First-principles data

Compound	Space group	Functional	Remark	Result
HfWSi4	Amm2	GGA-PBEsol	-	volume 14.9 Å³ per atom
monoclinic ZrPtS₄	P2/m	PET-OMAD-S+D3(BJ) (machine-learned potential)	-	formation energy -1.01 eV per atom
Ta7NbC8	C2/m	PET-OMat-S (machine-learned potential)	without LO-TO splitting	highest zone-center phonon 652 cm⁻¹
orthorhombic Al₃B₅C	Amm2	SevenNet-0 (machine-learned potential)	-	lowest optical phonon at the zone centre (negative if imaginary) -131.3 cm⁻¹